Calculated properties

| Formula | Symmetry | System | Functional | Remark | Formation energy E_f [eV] |
|---|---|---|---|---|---|
| Ti2Mn2Rh2GaAl | P-4m2 | neutral Al-on-Ga antisite, 32-atom cell, from the pure elements | DFT-PBEsol | - | -0.32 |
| Al4NiIr2Ru | No. 99 | neutral Ir-site vacancy (8-fold site), 32-atom cell, chemical potentials of the pure elements | DFT (LDA) | doubtful: it includes the strain energy of another functional's geometry | 2.46 |